Simulation summary

crystal  symmetry  system  theory  result
Bi3SbSe3Te3  No. 8  (010) surface, d_slab = 4.2 Å  DFT-PBEsol  mean nearest-neighbour distance 2.700 Å; film thickness measured between the outermost atomic centers 4.324 Å; minimum interatomic distance 2.534 Å
ordered InP0.2As0.8  No. 119  (100) surface, d_slab = 4.3 Å  DFT-r2SCAN  mean nearest-neighbour distance 2.563 Å; film thickness measured between the outermost atomic centers 2.899 Å; minimum interatomic distance 2.484 Å
TaNbW2O8  Cmmm  (010) surface, 3.5 Å film  DFT (LDA)  mean nearest-neighbour distance 1.940 Å; film thickness measured between the outermost atomic centers 2.564 Å; minimum interatomic distance 1.890 Å
ordered W0.5Mo0.5Si2  No. 74  (110) surface, d_slab = 7.8 Å  DFT-PBEsol  mean nearest-neighbour distance 2.463 Å; film thickness measured between the outermost atomic centers 7.274 Å; minimum interatomic distance 2.358 Å
HfZrN2  P-6m2  (11-20) surface, 4.8 Å film  DFT-PBE  mean nearest-neighbour distance 2.114 Å; film thickness measured between the outermost atomic centers 3.060 Å; minimum interatomic distance 2.055 Å
LaCu2Sn2  P4/nmm  (100) surface, 6.8 Å film  DFT-PBE  mean nearest-neighbour distance 2.762 Å; film thickness measured between the outermost atomic centers 5.071 Å; minimum interatomic distance 2.565 Å
4H-gallium monoselenide  -  ultrathin sheet, 4L  r2SCAN+D3(BJ)  mean nearest-neighbour distance 2.444 Å; thickness between the outermost atoms 28.88 Å; average layer spacing d_avg 8.045 Å
scandium sesquioxide  No. 167  (0001) surface, d_slab = 7.1 Å  DFT-PBEsol  mean nearest-neighbour distance 2.025 Å; film thickness measured between the outermost atomic centers 4.604 Å; minimum interatomic distance 1.953 Å